First-principles data

the aqueous oxidation of the Si-H bond of Si(OSiH3)3-H (a cluster model of silicon's native oxide) by Br2, 3 further explicit waters, etchant at 1 mol/L, one-step oxidation by PBE0-D3(BJ)/SMD//B3LYP-D4 (remark: this method missed its lab check) → effective activation Gibbs energy at 25 °C (maximum rise above the lowest preceding minimum, reactants included) 59.6 kJ/mol, log10(k_Eyring/s⁻¹) per bond at 25 °C with 1 mol/L etchant 2.3
AlV2C (space group P63/mmc, hexagonal), MAX phase, [10-10] uniaxial tension, transverse stresses relaxed by r2SCAN → interatomic distance of the most elongated V-C neighbor pair at 0% strain in tension 2.010 angstrom, interatomic distance of the most elongated V-C neighbor pair at 1% strain in tension 2.019 angstrom, interatomic distance of the most elongated V-C neighbor pair at 2.5% strain in tension 2.033 angstrom, interatomic distance of the most elongated V-C neighbor pair at 5% strain in tension 2.060 angstrom, interatomic distance of the most elongated V-C neighbor pair at 7.5% strain in tension 2.093 angstrom, interatomic distance of the most elongated V-C neighbor pair at 10% strain in tension 2.129 angstrom
diamond(100)-(2×1) with each dimer atom capped by one H, plus 3.0 nm⁻² adsorbed HF, 1.01 nm² supercell by HSE06//r2SCAN+rVV10 (remark: a rebuilt layer, which a real surface needn't reach; r2SCAN+rVV10 missed its lab check on level shifts) → E_VBM − E_vac for the upper half of the slab -5.67 eV, E_CBM − E_vac for the slab's top half -0.85 eV
O-covered Ir(111) (0.25 ML, fcc sites, 2×2), surface O atom (bonded to H, and to Si of the adsorbate; 2.0 Å above the adsorbate-free surface's top heavy atom) beside reacted SiH3(NEt2) (split into C4H11NSi (on Ir and O), OH (with O from the slab, with no bond to the surface) and H (on Ir)), adsorbate coverage of 0.98 per nm² by r2SCAN on r2SCAN+rVV10 geometries (remark: other products may be lower) → atoms-in-molecules (AIM) charge on O in the ground state -1.47 e, net Bader charge of the core-ionized oxygen atom, core-hole charge included -0.91 e